The point defect Sr(Mg)^{×} (5-fold site) in Sr2Mg3GaSn4 (P-4m2, #115) (periodic cell with 30 atoms) was studied in r2SCAN meta-GGA, where its density of states within about 0.4 eV of the Fermi level equals 0.242 states/eV per atom.